First-principles data

DFT-HSE06 predicts that nitrogen vacancy near the interface of (0001)-oriented GaN with Al2SiO5 (d = 0.8 Å into GaN, interface 2: N-polar GaN(000-1)/Al2SiO5) (remark: one site in one model; shallow levels aren't counted; includes a wider rearrangement of the stack) has an energetically favoured charge state with EF at the top of the GaN valence band of 3 e and a q(EF = E_CBM), GaN of 1 e.